H-terminated Si(100)-(2×1) (one H per dimer atom), band of the antisymmetric Si-O stretch of O bonded to C and Si (mixed with the O-C stretch of CH3 bonded to O; one mode per cell) at the reacting site after the step Si-H* + SiPh(OMe)3 → Si-SiPh(OMe)2* + MeOH, supercell cross-section 1.2 nm² | r²SCAN+rVV10 (remark: the product may have lower forms) | wave number (harmonic): 809 cm^-1 | harmonic wavenumber after deuteration (H → D): 771 cm^-1
hydroxylated monoclinic HfO2(-111), with 2.3 terminal OH and 2.3 bridging OH per nm², band of the umbrella of CH3 bonded to S (one mode per cell) at the reacting site after the step OH* + MeSO3H → O3SMe* + H2O, 1.3 nm² cell | DFT-PBEsol (remark: such values missed their lab check in r2SCAN+rVV10; the product may have lower forms) | wave number (harmonic): 1276 cm^-1
cubic GaSb, defect pair of beryllium at the gallium position and a missing antimony atom, charge 0, Cs symmetry, local vibrational mode: the highest of 3 | RPBE at r²SCAN's lattice | harmonic vibrational frequency (64-site supercell, single k-point): 533 cm^-1
amorphous InGaZnO4 with 6.9 OH per nm², band of the O-H stretch of hydrogen-bonded OH bonded to Ga and In (one mode per cell) at the reacting site after the step O-ZrCl3* + H2O → O-ZrCl2(OH)* + HCl (earlier: ZrCl4 binds at O-H and loses Cl as HCl), 1.2 nm² cell | DFT-PBEsol (remark: such values missed their lab check in r2SCAN+rVV10; one small patch, and a learned potential made the glass; other bonds also changed, which the equation doesn't show; the product may have lower forms) | wave number (harmonic): 3043 cm^-1
low-cristobalite SiO2(101) (single-silanol coverage: 4.9 nm⁻²), band of the La-O stretch of O bonded to Hf and La (mixed with the skeletal bend at Hf bonded to three N and O; 2 modes per cell) at the reacting site after the step La-O-H* + Hf(NMe2)4 → La-O-Hf(NMe2)3* + HNMe2 (earlier: LaCp3 binds at O-H and loses Cp as CpH, then H2O replaces the grafted group's Cp with OH, releasing CpH (twice)), supercell cross-section 1.6 nm² | rev-vdW-DF2 (remark: such values missed their lab check in r2SCAN+rVV10; other bonds also changed, which the equation doesn't show; the product may have lower forms; less sure, as it couples to atoms that were held) | intensity-weighted ⟨ν̃_harm⟩: 433 cm^-1
Ge(111), with one H on each top Ge atom, band of the rock of CH3 bonded to Si (the highest in wavenumber of 3 such; 3 modes per cell) at the reacting site after the step Ge-H* + SiMe3(NMe2) → Ge-SiMe3* + HNMe2, 1.2 nm² cell | rev-vdW-DF2 (remark: the product may have lower forms) | intensity-weighted ⟨ν̃_harm⟩: 827 cm^-1
hexagonal La2O3 (space group P-3m1), defect pair of yttrium at the lanthanum position and an interstitial hydrogen atom, charge -1, Cs symmetry, local vibrational mode: the 3rd highest of 4 | HSE06 at r²SCAN's lattice | harmonic vibrational frequency (70-site supercell, single k-point): 783 cm^-1
Ru(0001) with 0.25 ML of O in hcp hollows, (2×2), band of the scissor of CH2 bonded to C and Zn (one mode per cell) at the reacting site after the step ZnEt2 → ZnEt* + Et*, supercell cross-section 1.0 nm² | DFT-PBEsol (remark: such values missed their lab check in r2SCAN+rVV10; the product may have lower forms) | wave number (harmonic): 1378 cm^-1
zinc-blende InP (space group F-43m), defect pair of nitrogen at the phosphorus position and an interstitial hydrogen atom, charge +1, C3v symmetry, local vibrational mode: the highest of 4, mainly a stretch of N-H | PBEsol at r²SCAN's lattice | harmonic vibrational frequency (64-site supercell, single k-point): 3248 cm^-1
sphalerite ZnSe, defect pair of lithium at the zinc position and an interstitial hydrogen atom, charge 0, C3v symmetry, local vibrational mode: the highest of 3, mainly a stretch of Se-H | HSE06 at r²SCAN's lattice (remark: the cell may be too small) | harmonic vibrational frequency (64-site supercell, single k-point): 2417 cm^-1
bare Mo(110) surface, band of the bend of CH bonded to two C and Co (the 6th highest in wavenumber of 6 such; 5 modes per cell) at the reacting site after the step CoCp(CO)2 → Co(C5H5)(CO)* + CO*, supercell cross-section 1.1 nm² | rev-vdW-DF2 (remark: such values missed their lab check in r2SCAN+rVV10; the product may have lower forms) | intensity-weighted ⟨ν̃_harm⟩: 799 cm^-1
Cu2O (space group Pn-3m), defect pair of chlorine at the oxygen position and an interstitial hydrogen atom, charge -2, C1 symmetry, local vibrational mode: the highest of 3, mainly a stretch of Cu-H | RPBE at r²SCAN's lattice (remark: the structure may be metastable in r2SCAN) | wave number within the harmonic approximation: 1589 cm^-1